rhombohedral MgCoO3 (R-3), (0001)-oriented surface, 9.0 Å slab
functional: HSE06
IP: 9.1 eV

ScCuSe2, thin (110)-oriented layer, with a thickness of about 11 Å, orientation given in the ordered crystal's own axes
functional: PBEsol
IP: 5.1 eV

orthorhombic RbSr2TaO5 (Immm), (010)-oriented surface, 6.2 Å slab
functional: PBEsol
IP: 4.7 eV

monoclinic HgTeSe2 (C2/m), free-standing 2D crystal, 5-layer
functional: HSEsol
IP: 5.5 eV

Ta2S3, thin (110)-oriented layer, ~11 Å thick, outermost Ta replaced by V
functional: r2SCAN
IP: 3.5 eV

InSbSe3, neutral Se vacancy (next to 1 In and 2 Sb) in a sheet, 20-atom cell
functional: HSEsol
IP: 5.1 eV

AgCd2GaO4 (I-42m), (100) surface, 5.1 Å film
functional: r²SCAN+D3(BJ)
IP: 6.4 eV

rhombohedral KTlO2 (R-3m), (11-20)-oriented surface, 8.6 Å slab
functional: r2SCAN
IP: 4.8 eV

rhombohedral Sr2AgO2Br (R-3m), (11-20)-oriented surface, 6.0 Å slab
functional: PBEsol
IP: 3.8 eV

rhombohedral Sr2SbBr (R-3m), (11-20)-oriented surface, 11.9 Å slab
functional: HSE06
IP: 3.9 eV

monoclinic ordered InGa0.5Al0.5Se3 (C2/c), (010)-oriented surface, 8.2 Å slab
functional: r²SCAN+rVV10
IP: 6.0 eV

CaAl2Se4 (I422), (100) surface, 3.7 Å film
functional: mTASK
IP: 6.4 eV

monoclinic ordered PbS0.25Se0.75 (C2/m), (010)-oriented surface, 8.6 Å slab
functional: LDA
IP: 4.8 eV

orthorhombic Si4C3Ge (Pmn2_1), (100)-oriented surface, 8.0 Å slab
functional: v2-sregTM
IP: 4.9 eV

monoclinic ZrSnS4 (C2/m), free-standing 2D crystal, 1 layer thick
functional: rVV10
IP: 6.8 eV

orthorhombic TiSnS3Se (Imm2), (110)-oriented surface, 15.1 Å slab
functional: mBEEF
IP: 6.5 eV

Ge6SnSe8, free-standing 2D crystal
functional: HISS
IP: 6.0 eV

orthorhombic Li3ClI2 (Imm2), (100)-oriented surface, 8.6 Å slab
functional: HSE06
IP: 7.2 eV

tetragonal SrZn2As2 (I4/mmm), (100)-oriented surface, 8.0 Å slab
functional: HSE06
IP: 4.1 eV

Bi2S2Te (R3m), sheet, 1 layer
functional: r²SCAN+D3(BJ)
remark: doubtful
IP: 6.5 eV

monoclinic ordered In0.25Al0.75Sb (Cm), (010)-oriented surface, 8.9 Å slab
functional: PBEsol
IP: 4.8 eV

trigonal MgZn2N2 (P-3m1), (10-11)-oriented surface, 10.2 Å slab
functional: HSE06
IP: 4.2 eV

zirconium fluoride, Vac_Zr^0 center in a sheet, supercell of 40 atoms
functional: HSE06
IP: 10.3 eV

AgGaSTe (Cc), (010) surface, 12.7 Å film
functional: mBEEF
IP: 5.8 eV

monoclinic CaPSe3 (P2_1/c), (110)-oriented surface, 9.0 Å slab
functional: vdW-DF2
IP: 5.6 eV

tetragonal GaAl2N3 (I-4m2), (100)-oriented surface, 4.7 Å slab
functional: HSE06
IP: 6.0 eV

monoclinic VPtSe3Te (Pm), free-standing 2D crystal, 1 layer thick
functional: r²SCAN+D3(BJ)+SOC
remark: doubtful
IP: 5.3 eV

cubic TaCoCuAl (F-43m), (110)-oriented surface, 4.2 Å slab
functional: WC
IP: 4.4 eV

rhombohedral YScCSe (R3m), (11-20)-oriented surface, 3.6 Å slab
functional: EV93
IP: 3.4 eV

tetragonal Ga2SiS (I-42d), (110)-oriented surface, 5.9 Å slab
functional: r²SCAN+D3(BJ)-ATM
IP: 5.2 eV

rhombohedral YAgOSe (R-3m), (11-20)-oriented surface, 3.9 Å slab
functional: HSE06
IP: 5.8 eV

monoclinic HgPb2Br4 (C2/m), (001)-oriented surface, 21.7 Å slab
functional: r²SCAN+rVV10
IP: 6.5 eV